First-principles data

Calculations on ruthenium replacing iron in monoclinic FePS (space group P21/c, No. 14) (1/12 substitution) with DFT (PBEsol) (remark: doubtful: the cell isn't fully relaxed) yield a calculated widest gap in the density of states around EF of 0.609 eV and a calculated highest occupied to lowest unoccupied eigenvalue gap of 0.609 eV. In the lab, undoped FePS (arsenopyrite type, P21/c) shows a band gap of 0.25 eV (ceramic, thermal gap, from data above 500 K, resistivity versus temperature).
Calculations on Ca2PdCuAl4 (space group Amm2) with MACE-MPA-0 (machine-learned potential) yield a frequency of the lowest Γ-point optical mode (negative values denote imaginary frequencies) of 105.0 1/cm.